Simulation summary

Within HSE06 hybrid DFT, Pca2₁ Hf0.5Zr0.5O2 with 3.12% Gd on cation sites and 1.56% F on anion sites (stress-free, one quasi-random Zr16Hf15GdO63F cell) (remark: not checked against measurements) is found to have a unit-cell parameter a of 5.268 Å, a lattice constant b of 5.059 Å and a lattice constant c of 5.089 Å. A Zn atom (neighbours O at 1.83, 1.91 and 1.96 Å; nearest metal Zn at 2.94 Å; 2.34 Å from the defect) at an O vacancy (charge +1; the missing O was bonded to 5 Zn; nearest metals Zn at 2.2 Å, Zn at 2.2 Å, Zn at 2.3 Å, Zn at 2.4 Å and Zn at 2.7 Å) in amorphous GaZnO_x (Ga/Zn = 1/5) was studied in HSE06 on r2SCAN geometries (remark: not checked against measurements; a learned potential made the glass; it may ionize in a larger cell; the isotropic part lacks core polarization; this form is never the stable one in HSE06), where its A_iso(⁶⁷Zn) equals 13.7 MHz, its principal ⁶⁷Zn HFCC (smallest in magnitude) equals 10.9 MHz, its intermediate-magnitude ⁶⁷Zn A-tensor principal component equals 12.6 MHz and its ⁶⁷Zn hyperfine principal value (largest in magnitude) equals 17.5 MHz. A C atom (bonded to H, 2 C and Ru; one of 4 alike) of intact adsorbed tricarbonyl(1,3-cyclohexadiene)ruthenium on hydroxylated (-111) face of monoclinic-phase HfO2 bearing 2.3 terminal and 2.3 bridging OH groups per square nanometer (coverage 0.76 per nm²) was studied in HSE06 ΔSCF on r2SCAN+rVV10 geometries (remark: its lab check passed, but had no case like this), where its C 1s core-electron binding energy (CEBE) from the adsorbate-free substrate's vacuum level on a scale anchored to one measured line equals 289.95 eV. Within transition-state theory on HSE06-D3(BJ)//r2SCAN+rVV10, the etch step Cl2(g) → Cl (on 1 Al) + Cl (on 1 O) (Cl2 breaking its Cl-Cl bond) on bare (0001) surface of α-Al2O3 (1.37 nm² cell) (remark: not checked against measurements) is found to have a log10(rate/s⁻¹) per free site, from the gas at 1 Torr and 25 °C of 4.2, a log10(rate/s⁻¹) per free site, from the gas at 1 Torr and 250 °C of 3.3, a log10(rate/s⁻¹) per free site, from the gas at 1 Torr and 600 °C of 3.0, a log10 k_ads→TS (s⁻¹) at 25 °C, adsorbed state as reactant of 5.7, a log10 k_ads→TS (s⁻¹) at 250 °C, adsorbed state as reactant of 8.5 and a log10 k_ads→TS (s⁻¹) at 600 °C, adsorbed state as reactant of 10.1. the reaction RuCp2* → Ru(cyclo[CCHCHCHCH])(Cp)* + H* on Ru(0001) precovered with 7.5 NH per nm² (1.59 nm² cell) was studied in harmonic transition-state theory on RPBE//rev-vdW-DF2 (remark: may be too fast, as any rise to the separated fragments isn't counted; the reactant is unbound in this method, so this means little), where its 200 °C forward rate constant, log10(k/s⁻¹) equals 1.3, its 300 °C forward rate constant, log10(k/s⁻¹) equals 3.3 and its 400 °C forward rate constant, log10(k/s⁻¹) equals 4.7. Within r2SCAN-D4//ωB97X-D3(BJ), O atom elimination from AsO2(OH) upon gas-phase electron capture to leave the AsO(OH)⁻ anion (remark: not checked against measurements) is found to have a minimum energy thermochemically required for the reaction at 0 K of 2.01 eV. A gain peak (mostly the rock of CH3 bonded to C) in the infrared difference spectrum (after less before, reacting groups only, field normal to the surface, 20 cm-1 line width) of the step N-H* + Hf(NEtMe)4 → N-Hf(NEtMe)3* + HNEtMe on α-cristobalite SiO2(101) with a surface NH2 density of 4.9 nm⁻² (1.6 nm² cell) was studied in r2SCAN+rVV10 (remark: such values missed their lab check in r2SCAN+rVV10; one of several forms of this termination; the product may have lower forms), where its band position (harmonic approximation) equals 1225 cm⁻¹. Within r2SCAN meta-GGA, the O-vacancy pair (O_{N}–Va_{B}) in hexagonal BN (at the measured lattice, charge -2, atom: N with 3 B at 1.43 to 1.65 Å, 1.8 Å from the defect) is found to have a ground-state Bader charge of N of -2.18 e and a change in N Bader charge relative to the perfect crystal of 0.04 e. gaseous CNMe (name: methyl isocyanide) was studied in ωB97M-V//ωB97X-D3(BJ), where its vertical IE equals 11.51 eV and its ionization energy (adiabatic) equals 11.43 eV. C at an interstitial site (C_{i}) in β-Si3N4 [P63/m, No. 176] (charge +1, spin 1/2, about C1 symmetry, nucleus: Si with 4 N at 1.70 to 1.74 Å, 2.42 Å from the atom with the most spin) was studied in PBEsol on HSE06 geometries, where its atomic spin population (Voronoi partitioning) equals 0.026 electrons. Within r2SCAN meta-GGA, diffusion of interstitial Mn in orthorhombic NiSi [Pnma, No. 62] (axes b < a < c) is found to have a net Bader charge of the Mn atom in the transition state of -0.04 e, a m_Mn at the TS of 2.06 μB, a saddle-point relaxation volume of 18.9 Å^3, a nearest manganese-silicon distance at the transition state of 2.18 Å and a nearest manganese-nickel distance at the transition state of 2.38 Å. Within r2SCAN+rVV10, the reaction [C5H4N]* + Ru(dmbd)(CO)3 → [C5H4N]Ru(dmbd)(CO)2* + CO (Ru(dmbd)(CO)3 = tricarbonyl(2,3-dimethylbutadiene)ruthenium) at a full inhibitor layer of pyridine (bound by pyridine → C5H4N* + ½ H2; 4.5 per nm²) on bare TiN(100) (1.78 nm² cell) (remark: not checked against measurements; a structure isn't fully relaxed; from a constrained structure, not a true saddle) is found to have an apparent barrier (transition state vs. separated reactants) of 5.62 eV. Within DFT (PBEsol), wurtzite AlN with 16.7% Y on the cation sublattice, the Y atoms occupying only every other basal plane (stress-free, Al40Y8N48 cell) (remark: the same calculation in r2SCAN+rVV10 missed its lab check) is found to have a high-frequency dielectric constant perpendicular to the c axis of 5.24 and an optical dielectric constant along the c-axis of 5.23. the gas-phase reaction SiH3Me → SiH2Me + H was studied in PBE0-D3(BJ), where its Si-H bond length to the leaving ligand in the reactant equals 1.487 Å, its total Wiberg-Mayer bond order to the leaving ligand equals 0.96, its relaxed force constant of the bond that breaks equals 280 N/m, its atoms-in-molecules (AIM) charge on the leaving ligand in the reactant equals -0.68 e and its electronic dissociation energy to frozen fragments equals 387 kJ/mol. An O atom (bonded to 1 Ga and 3 Zn; 3.87 Å from the defect) at interstitial H (charge -1; as H on metal; nearest metals Zn at 1.6 Å, Zn at 1.7 Å, Zn at 2.9 Å, Ga at 3.2 Å and In at 3.5 Å) in In-Ga-Zn oxide (amorphous, 1:1:4 metal atomic ratio) was studied in r2SCAN meta-GGA (remark: not checked against measurements; a learned potential made the glass; usually not the lowest form at this charge; includes a lasting rearrangement of the glass; without the cell's charged background, about 0.2 eV higher per unit of positive charge; with the core hole its sign may differ), where its initial-state contribution to the O 1s binding energy shift from the average over O atoms in the defect-free film equals 0.24 eV and its initial-state oxygen 1s core-electron binding energy minus that of the same atom without the defect equals -0.02 eV. Within scalar-relativistic r2SCAN, an isolated pair of neutral K and Ni atoms (lowest electronic state found, the interaction energy over the bare nuclei's repulsion) (remark: not checked against measurements) is found to have a screening function φ(1.8 Å) of 0.000138, a screening function φ(2 Å) of -1.23e-05 and a screening function φ(2.2 Å) of -0.000216.